DFT results

At the RPBE//rev-vdW-DF2 level, an adlayer of CH3 on Mo(111) (1.2 nm² cell) shows an E_ads per adsorbate at 0.8 nm⁻² (average, negative = bound) of -1.88 eV, an E_ads per adsorbate at 3.3 nm⁻² (average, negative = bound) of -1.90 eV, an E_ads per adsorbate at 5.8 nm⁻² (average, negative = bound) of -1.87 eV, an E_ads per adsorbate at 7.5 nm⁻² (average, negative = bound) of -1.79 eV, an E_ads per adsorbate at 9.2 nm⁻² (average, negative = bound) of -1.59 eV and an E_ads per adsorbate at 10.0 nm⁻² (average, negative = bound) of -1.45 eV.

At the rev-vdW-DF2 level, an adlayer of AlCl on Rh(111) (1.01 nm² cell) (remark: not checked against measurements; the surface itself rearranges) shows an E_ads per adsorbate at 11.9 nm⁻² (average, negative = bound) of -3.08 eV.